Calculated properties

| crystal | symmetry | case | method | calculated band gap [eV] |
|---|---|---|---|---|
| orthorhombic SnGeSe2 | Pmc21 | - | HSE06@PBE | 0.99 |
| rhombohedral NaBiF4(11-20) surface | R-3m | film thickness 4.0 Å | HSE06@PBE | 6.02 |
| Ga2SeS | - | sheet | HSE06@PBE | 2.84 |
| Ga2CO | P3m1 | (11-20) surface, 6.7 Å film | BLYP | 0.00 |